DFT results

CF₃ on NH-terminated TiN(111), with 1 ML NH in the next-layer N sites, molecularly adsorbed at 1.08 per nm²
functional: vdW-DF2
remark: an idealized termination; a bond of the surface opens
length of the shortest adsorbate-to-surface C-N bond: 1.34 Å

CO on NH-terminated θ-TaN(0001), a complete NH layer occupying the next N sites, molecularly adsorbed at 1.12 per nm²
functional: vdW-DF2
remark: an idealized termination; a bond of the surface opens
length of the shortest adsorbate-to-surface C-N bond: 1.22 Å

adsorbed CH₃C on Hf/N-terminated HfN(100)
functional: rev-vdW-DF2
remark: the program warned about an electronic state
d(C_ads–N_surf), shortest: 1.50 Å
d(C_ads–Hf_surf), shortest: 2.27 Å
internal C-C bond length of the adsorbate: 1.52 Å
largest C-H bond length inside the adsorbate: 1.12 Å